1. Li3Cd intermetallic (Fm-3m, No. 225): PET-OMat-S (machine-learned potential) (remark: without LO-TO splitting) highest zone-center phonon 346 cm-1
2. MgPdZn2 intermetallic (Fm-3m, No. 225): DFT (PBEsol) (remark: without LO-TO splitting) highest zone-center phonon 273 cm-1
3. MoPtS4 (molybdenum platinum sulfide) (P-6m2, No. 187): GFN1-xTB (tight binding) (remark: doubtful: it relaxed to a cell whose proportions differ from the given one's by over 8%; without LO-TO splitting) highest zone-center phonon 354 cm-1
4. WMoO6 (tungsten molybdenum oxide) (P4mm, No. 99), -1.6% biaxial strain in the (001) plane: PET-OMat-S (machine-learned potential) (remark: without LO-TO splitting) highest zone-center phonon 1019 cm-1